Computed values

## gaseous AlMe(O2CH), name: (formato)(methyl)aluminium
ωB97M-V//ωB97X-D3(BJ) results
remark: not checked against measurements
vertical IP: 7.19 eV
adiabatic ionisation potential (AIP): 6.15 eV
vertical electron affinity EA_v: 0.60 eV
AEA (anion rearranges): 1.21 eV
vertical electron detachment energy of the rearranged anion: 2.15 eV

## gaseous Cl2, name: chlorine
B2GP-PLYP-D3(BJ)//ωB97X-D3(BJ) results
vertical IP: 11.40 eV
adiabatic ionisation potential (AIP): 11.32 eV
adiabatic electron affinity (EA_a): 2.54 eV

## gaseous InBr3(py), name: tribromo(pyridine)indium
ωB97M-V//ωB97X-D3(BJ) results
remark: not checked against measurements
vertical IP: 9.84 eV
adiabatic ionisation potential (AIP): 9.03 eV
vertical electron affinity EA_v: 0.79 eV
adiabatic electron affinity (EA_a): 1.34 eV
first VDE of the corresponding monoanion: 1.69 eV

## gaseous Sn(SiCl3)Cl3, name: trichloro(trichlorosilyl)tin
B2GP-PLYP-D3(BJ)//ωB97X-D3(BJ) results
remark: not checked against measurements
vertical IP: 10.54 eV
adiabatic ionisation potential (AIP): 9.87 eV
vertical electron affinity EA_v: 0.91 eV
adiabatic electron affinity (EA_a): 2.30 eV
first VDE of the corresponding monoanion: 3.57 eV

## gaseous HfH, name: hafnium monohydride
PBE0-D3(BJ)//ωB97X-D3(BJ) results
remark: not checked against measurements; includes a large, rough spin-orbit shift
vertical IP: 6.80 eV
adiabatic ionisation potential (AIP): 6.74 eV

## gaseous ZnH(CF3), name: hydrido(trifluoromethyl)zinc
CCSD(T)//ωB97X-D3(BJ) results
remark: not checked against measurements
vertical IP: 11.17 eV
adiabatic ionisation potential (AIP): 10.30 eV
adiabatic electron affinity (EA_a): 0.27 eV
first VDE of the corresponding monoanion: 1.28 eV

## gaseous NiCp, name: (cyclopentadienyl)nickel
ωB97M-V//ωB97X-D3(BJ) results
vertical IP: 6.87 eV
adiabatic ionisation potential (AIP): 6.92 eV

## gaseous Mg(NMe2)(OH), name: (dimethylamido)(hydroxo)magnesium
PBE0-D3(BJ)//ωB97X-D3(BJ) results
remark: not checked against measurements
vertical IP: 7.44 eV
adiabatic electron affinity (EA_a): 0.53 eV
first VDE of the corresponding monoanion: 1.13 eV

## gaseous CH2SiMe3, name: trimethylsilylmethyl radical
CCSD(T)//ωB97X-D3(BJ) results
remark: not checked against measurements
vertical IP: 8.73 eV
IP_ad (cation rearranges during geometry optimization): 6.52 eV
vertical electron affinity EA_v: 0.58 eV
first VDE of the corresponding monoanion: 1.19 eV

## gaseous S2F10, name: disulfur decafluoride
r2SCAN-D4//ωB97X-D3(BJ) results
remark: this method's mean absolute error is over its lab check's limit
vertical IP: 12.71 eV
adiabatic electron affinity (EA_a): 3.46 eV

## gaseous Mg(NEt2)(OH), name: (diethylamido)(hydroxo)magnesium
r2SCAN-D4//ωB97X-D3(BJ) results
remark: not checked against measurements
vertical IP: 7.19 eV
adiabatic ionisation potential (AIP): 6.97 eV
adiabatic electron affinity (EA_a): 0.39 eV
first VDE of the corresponding monoanion: 1.11 eV

## gaseous TaF3Cl, name: chlorotrifluorotantalum
PBE0-D3(BJ)//ωB97X-D3(BJ) results
remark: not checked against measurements
vertical IP: 8.69 eV
adiabatic ionisation potential (AIP): 7.47 eV
vertical electron affinity EA_v: 0.96 eV
adiabatic electron affinity (EA_a): 1.76 eV
first VDE of the corresponding monoanion: 2.52 eV

## gaseous TiCl4(CO), name: carbonyltetrachlorotitanium
ωB97M-V//ωB97X-D3(BJ) results
remark: not checked against measurements
vertical IP: 11.46 eV
adiabatic ionisation potential (AIP): 10.47 eV
vertical electron affinity EA_v: 2.59 eV
adiabatic electron affinity (EA_a): 3.21 eV
first VDE of the corresponding monoanion: 3.66 eV

## gaseous GeH3(SMe), name: (methanethiolato)germane
r2SCAN-D4//ωB97X-D3(BJ) results
remark: not checked against measurements
vertical IP: 8.80 eV
adiabatic ionisation potential (AIP): 8.57 eV

## gaseous TeS, name: tellurium monosulfide
CCSD(T)//ωB97X-D3(BJ) results
remark: not checked against measurements
vertical IP: 8.50 eV
adiabatic ionisation potential (AIP): 8.57 eV
vertical electron affinity EA_v: 1.82 eV
first VDE of the corresponding monoanion: 2.01 eV

## gaseous RuO2H, name: hydridodioxoruthenium
B2GP-PLYP-D3(BJ)//ωB97X-D3(BJ) results
remark: not checked against measurements
vertical IP: 10.24 eV
IP_ad (cation rearranges during geometry optimization): 9.28 eV
vertical electron affinity EA_v: 2.38 eV
adiabatic electron affinity (EA_a): 2.72 eV
first VDE of the corresponding monoanion: 2.66 eV

## gaseous ZrCpH2, name: (cyclopentadienyl)dihydridozirconium
B2GP-PLYP-D3(BJ)//ωB97X-D3(BJ) results
remark: not checked against measurements
vertical IP: 6.57 eV
adiabatic ionisation potential (AIP): 6.26 eV
vertical electron affinity EA_v: 0.37 eV
adiabatic electron affinity (EA_a): 0.60 eV
first VDE of the corresponding monoanion: 0.71 eV

## gaseous CrO2F, name: fluorodioxochromium
B2GP-PLYP-D3(BJ)//ωB97X-D3(BJ) results
remark: not checked against measurements; the double hybrid and the other functionals disagree; spin-contaminated
vertical IP: 7.79 eV
adiabatic ionisation potential (AIP): 7.63 eV
vertical electron affinity EA_v: 4.11 eV
adiabatic electron affinity (EA_a): 4.66 eV

## gaseous WO2H(OiPr), name: hydrido(isopropoxo)dioxotungsten
r2SCAN-D4//ωB97X-D3(BJ) results
remark: not checked against measurements
vertical IP: 10.43 eV
adiabatic ionisation potential (AIP): 10.17 eV
vertical electron affinity EA_v: 0.42 eV
adiabatic electron affinity (EA_a): 1.03 eV
first VDE of the corresponding monoanion: 1.99 eV

## gaseous TaCl4(OH), name: tetrachloro(hydroxo)tantalum
r2SCAN-D4//ωB97X-D3(BJ) results
remark: not checked against measurements
vertical IP: 10.51 eV
adiabatic ionisation potential (AIP): 9.83 eV
vertical electron affinity EA_v: 1.80 eV
adiabatic electron affinity (EA_a): 2.08 eV
first VDE of the corresponding monoanion: 2.38 eV

## gaseous Ir(CO)2(NO), name: dicarbonyl(nitrosyl)iridium
PBE0-D3(BJ)//ωB97X-D3(BJ) results
remark: not checked against measurements
vertical IP: 9.03 eV
adiabatic ionisation potential (AIP): 8.57 eV
vertical electron affinity EA_v: 2.03 eV
adiabatic electron affinity (EA_a): 2.26 eV
first VDE of the corresponding monoanion: 2.46 eV

## gaseous SiH3(CF3), name: (trifluoromethyl)silane
CCSD(T)//ωB97X-D3(BJ) results
remark: not checked against measurements
vertical IP: 12.44 eV

## gaseous SnMe(OMe), name: methoxo(methyl)tin
PBE0-D3(BJ)//ωB97X-D3(BJ) results
remark: not checked against measurements
vertical IP: 8.25 eV
adiabatic ionisation potential (AIP): 7.96 eV
vertical electron affinity EA_v: 0.57 eV
adiabatic electron affinity (EA_a): 0.72 eV
first VDE of the corresponding monoanion: 0.90 eV

## gaseous B(NMe2), name: (dimethylamido)boron
PBE0-D3(BJ)//ωB97X-D3(BJ) results
vertical IP: 8.27 eV

## gaseous GeH3(NEt2), name: (diethylamino)germane
B2GP-PLYP-D3(BJ)//ωB97X-D3(BJ) results
remark: not checked against measurements
vertical IP: 8.04 eV
adiabatic ionisation potential (AIP): 7.50 eV

## gaseous GeMe(NMe2), name: (dimethylamido)(methyl)germanium
ωB97M-V//ωB97X-D3(BJ) results
remark: not checked against measurements
vertical IP: 8.25 eV
adiabatic ionisation potential (AIP): 7.86 eV
adiabatic electron affinity (EA_a): 0.04 eV
first VDE of the corresponding monoanion: 0.37 eV

## gaseous GeH3Et, name: ethylgermane
ωB97M-V//ωB97X-D3(BJ) results
remark: not checked against measurements
vertical IP: 10.51 eV
adiabatic ionisation potential (AIP): 9.38 eV

## gaseous In(iPr)2, name: diisopropylindium
PBE0-D3(BJ)//ωB97X-D3(BJ) results
remark: not checked against measurements
vertical IP: 6.34 eV
adiabatic ionisation potential (AIP): 5.53 eV
vertical electron affinity EA_v: 0.81 eV
adiabatic electron affinity (EA_a): 1.27 eV
first VDE of the corresponding monoanion: 1.46 eV

## gaseous SiCl2(NH2), name: amidodichlorosilicon
CCSD(T)//ωB97X-D3(BJ) results
remark: not checked against measurements
vertical IP: 8.21 eV
adiabatic ionisation potential (AIP): 6.97 eV
vertical electron affinity EA_v: 1.18 eV
adiabatic electron affinity (EA_a): 2.25 eV
first VDE of the corresponding monoanion: 3.31 eV

## gaseous MoCl(NCMe), name: (acetonitrile)chloromolybdenum
ωB97M-V//ωB97X-D3(BJ) results
remark: not checked against measurements; a ground state's spin is unsure
vertical IP: 6.93 eV
adiabatic ionisation potential (AIP): 6.67 eV
vertical electron affinity EA_v: 0.32 eV

## gaseous Ga(NCO)2, name: bis(isocyanato)gallium
CCSD(T)//ωB97X-D3(BJ) results
remark: not checked against measurements
vertical IP: 9.06 eV
adiabatic ionisation potential (AIP): 8.02 eV
vertical electron affinity EA_v: 2.58 eV
adiabatic electron affinity (EA_a): 3.27 eV
first VDE of the corresponding monoanion: 4.00 eV

## gaseous HfCl(OH)2, name: chlorodihydroxohafnium
CCSD(T)//ωB97X-D3(BJ) results
remark: not checked against measurements
vertical IP: 7.11 eV
adiabatic ionisation potential (AIP): 6.91 eV
vertical electron affinity EA_v: 0.72 eV
adiabatic electron affinity (EA_a): 0.86 eV
first VDE of the corresponding monoanion: 1.38 eV